First-principles data

Within r2SCAN, the (111) surface of NbFeBe4 (space group F-43m) is found to have an E$_{surf}$ of 2.4 J m⁻².

In$_{2}$TeSe$_{5}$ (space group P1, #1) was studied in r2SCAN+rVV10, where its enthalpy of formation equals -0.4 eV/atom.

Tl2Cu2SiTe4 (space group Fmm2) (no spin) was studied in r2SCAN+rVV10, where its enthalpy of formation equals -0.2 eV/atom.

Within r2SCAN, RuO$_{2}$ (space group I4$_{1}$/amd, #141) is found to have a site magnetic moment (max.) of 0.78 μB, a net magnetization of 0.00 T, an abs(P(E$_{F}$)) of 0.00 % and an energetic preference for ferromagnetism over the lowest-lying alternative ordering of -43.4 meV per magnetic atom.

MoCa$_{3}$O$_{5}$ (space group C2/m, #12) was studied in r2SCAN, where its mean atomic volume equals 14 A^3/atom.

Ti$_{3}$Na$_{2}$N$_{4}$ (space group P$\bar{3}$m1, #164) was studied in r2SCAN, where its calculated band gap E$_{g}$ equals 0.0 eV.

AgCu$_{5}$Co$_{4}$La$_{2}$ (space group Cmmm, #65) was studied in r2SCAN (remark: the magnetic order is undecided), where its magnetization M equals 0.2 Bohr magnetons per atom.

tetragonal perovskite ZrSrO$_{3}$ was studied in r2SCAN, where its enthalpy of formation equals -3.6 eV/atom. Measurements on ZrSrO3 (Pnma) find a formation enthalpy of -1778.2 kJ/mol, or -3.686 eV/atom (298 K).

Within r2SCAN, cubic CaPtH6 (space group No. 216) is found to have a calculated band gap E$_{g}$ of 3.6 eV.

Within r2SCAN, VGe (space group P2$_{1}$3, #198) is found to have an incompressibility of 168 GPa.

Mg$_{2}$Sb$_{2}$O$_{7}$ (space group P$\bar{1}$, #2) was studied in r2SCAN, where its enthalpy of formation equals -2.1 eV/atom.

TiNbFe4Sn2 (space group P4/mmm) was studied in r2SCAN, where its incompressibility equals 140 GPa.

Within r2SCAN, Al$_{2}$Mn$_{2}$YC (space group P4/mmm, #123) (no spin) is found to have an enthalpy of formation of -0.2 eV/atom.

AlCu$_{3}$O$_{6}$ (space group Pmma, #51) was studied in r2SCAN, where its magnetization M equals 0.1 Bohr magnetons per atom.

Ni$_{4}$Ti$_{2}$P$_{3}$ (space group Pm, #6) was studied in r2SCAN+rVV10, where its magnetization M equals 0.0 Bohr magnetons per atom.

Within PBEsol, Fe$_{4}$YSi$_{2}$ (space group Pnnm, #58) is found to have an incompressibility of 164 GPa.

Within r2SCAN, Os$_{3}$Zr$_{8}$HfB$_{12}$ (space group Pmm2, #25) is found to have a ρ of 9.22 g/cm³, a signed distance to the hull of all other phases (positive above) of 31 meV atom⁻¹, a cohesive energy of 7.21 eV/atom and a total density of states (TDOS) at E$_{F}$ of 0.13 per eV per atom.

Within r2SCAN, the (001) surface plane of CuNi$_{5}$SbSe$_{2}$ (space group I$\bar{4}$m2, #119) (no spin) is found to have an E$_{surf}$ of 0.2 J m⁻².

Within PBEsol, the (212) surface plane of Al$_{10}$Co$_{3}$Fe$_{7}$ (space group P2/m, #10) is found to have an E$_{surf}$ of 2.3 J m⁻².

La2Co2S5 (space group C2/m) was studied in r2SCAN+rVV10, where its ρ equals 4.26 g/cm³, its signed distance to the hull of all other phases (positive above) equals 173 meV atom⁻¹ and its cohesive energy equals 5.21 eV/atom.

Within r2SCAN+rVV10, TiSeF$_{8}$ (space group P4$_{1}$, #76) is found to have a mean atomic volume of 16 A^3/atom.

Within r2SCAN, TaZr$_{3}$N$_{4}$ (space group Pm$\bar{3}$m, #221) is found to have an incompressibility of 284 GPa.

Sn$_{2}$Sb$_{2}$Te$_{5}$ (space group P$\bar{3}$m1, #164) was studied in r2SCAN+rVV10, where its incompressibility equals 36 GPa.

WCo$_{3}$N$_{5}$ (space group P$\bar{1}$, #2) was studied in r2SCAN, where its enthalpy of formation equals 0.0 eV/atom.